First-principles data

Sc2N (space group I41/amd) by MACE-MPA-0 (machine-learned potential) -> lowest optical phonon at the zone centre (negative if imaginary) 171.4 cm⁻¹
HfRhCuSi2 (space group I-4m2) by GGA-PBEsol -> lowest optical phonon at the zone centre (negative if imaginary) 102.0 cm⁻¹, resistivity from phonons at 300 K (in the basal plane) 33.58 μΩ cm, resistivity from phonons at 300 K (along c) 27.31 μΩ cm, electron-phonon coupling constant λ 0.343, electrons' mean free path at 300 K 6.365 nm